Computed values

Sr2Cu3O2Se2 in I4/mmm by r²SCAN → bulk modulus B 78 GPa
TiVO4 (titanium vanadium oxide) in Cm by r2SCAN+U → bulk modulus B 175 GPa
intermetallic NbCo4Ni in F-43m by r²SCAN → bulk modulus B 203 GPa
black dioptase (CuSiO3) in R-3 by r²SCAN → bulk modulus B 89 GPa
MnPd3Au in C2/c by r²SCAN → bulk modulus B 160 GPa
VFe2Pt3 in P4/mmm by r²SCAN → bulk modulus B 230 GPa
Ag6S2F3 in P-1 by r²SCAN → bulk modulus B 53 GPa
intermetallic La3Au4Zn2 in Amm2 by r²SCAN → bulk modulus B 79 GPa
Pt3AuB (platinum gold boride) in C2/m by r²SCAN → bulk modulus B 218 GPa
intermetallic Zn7Al3 in C2/m by r²SCAN → bulk modulus B 88 GPa
Hf6Sn2Ge (hafnium tin germanide) in P-62m by r²SCAN → bulk modulus B 129 GPa
CHCl3 (chloroform) in Pnma by r2SCAN+rVV10 → bulk modulus B 10 GPa
YTiN2 (yttrium titanium nitride) in R-3m by r²SCAN → bulk modulus B 221 GPa
TiVGe in I4/mmm by r²SCAN → bulk modulus B 144 GPa
intermetallic Sc4FeRh5 in P4/mmm by r²SCAN → bulk modulus B 158 GPa
BaPtGeO6 in P312 by r²SCAN → bulk modulus B 101 GPa
Sr2TiWO6 (strontium titanium tungsten oxide) in P-1 by r2SCAN+U → bulk modulus B 182 GPa
intermetallic Y3Pd4Ga2 in C2/m by r²SCAN → bulk modulus B 99 GPa
intermetallic BaMgSn in P4/nmm by r²SCAN → bulk modulus B 33 GPa
intermetallic Y4RhPd3 in Pmm2 by r²SCAN → bulk modulus B 91 GPa
alpha-quartz beryllium fluoride in P3121 by r²SCAN → bulk modulus B 24 GPa [observed: BeF2 (amorphous): bulk modulus 19 GPa (adiabatic)]
BiInTe2 (bismuth indium telluride) in R3m by r2SCAN+rVV10 → bulk modulus B 27 GPa
LaMgN3 (lanthanum magnesium nitride) in P-1 by r²SCAN → bulk modulus B 86 GPa
K3NS2O6·H2O in P-1 by r²SCAN → bulk modulus B 28 GPa
intermetallic Ca3Au2Bi in P-3m1 by r²SCAN → bulk modulus B 42 GPa
PtS in P42/mmc by r²SCAN → bulk modulus B 144 GPa
Zr2Se3 (zirconium selenide) in P21/m by r²SCAN → bulk modulus B 56 GPa
intermetallic Ag3Au4 in Immm by r²SCAN → bulk modulus B 131 GPa
intermetallic W2CoRh5 in Amm2 by r²SCAN → bulk modulus B 295 GPa
Pt3Ge4 (platinum germanide) in C2/m by r²SCAN → bulk modulus B 129 GPa
Zn2SiO5 in Imm2 by r²SCAN → bulk modulus B 100 GPa
intermetallic La3In2 in Immm by r²SCAN → bulk modulus B 44 GPa